Computed values

Q: What does RPBE give for diffusion of the N self-interstitial along the (10-11) twin boundary in WC-type TaN (remark: not checked against measurements)?
A: The defect segregation energy with respect to bulk TaN (negative = bound) is -3.58 eV.